Simulation summary

## NiPt2Te6 (space group R-3)
rMS-RPBEl results
volume: 23.9 A^3/atom

## CuF3 (space group P6322), -3% biaxial strain in the (10-10) plane
BLYP+D3(BJ) results
volume: 10.8 A^3/atom